DFT results

Within r²SCAN+D3(BJ), the (100) surface of MgZn2Te3 (Imm2) (10.9 Å film) is found to have an E_surf of 0.4 J/m².
Within GGA-PBE, an atomically thin sheet of HfSSe (P-3m1, #164) (4 layers thick) is found to have a calculated Eg (direct) of 1.545 eV.
an oP10-FeB4(010) slab (slab thickness = 5.3 Å) was studied in GGA-PBE (remark: doubtful), where its vacuum work function equals 5.9 eV.
BiSb5Te9 (Cm, #8) was studied in r²SCAN+D3(BJ), where its mean layer spacing equals 10.35 Å.
Within r²SCAN+rVV10, an atomically thin sheet of ordered W0.25Mo0.75S2 (Cm, #8) (2 layers thick) (remark: doubtful) is found to have an IP of 5.6 eV.
Within r²SCAN+rVV10, an atomically thin sheet of LaBiO2I2 (P4mm, #99) (2 layers thick) is found to have a calculated band gap of 1.4 eV.
Within MS2, ordered HfTa0.5Nb0.5Te4 (C2/m, #12) is found to have a D(E) averaged from about 0.4 eV below to about 0.4 eV above EF of 0.517 states/eV per atom.
Within GGA-PBEsol, an iodine-for-selenium substitution (ISe) in PdTeSe (P3m1, #156) (1 in every 9 substituted) is found to have a ΔE_sub of 0.4 eV.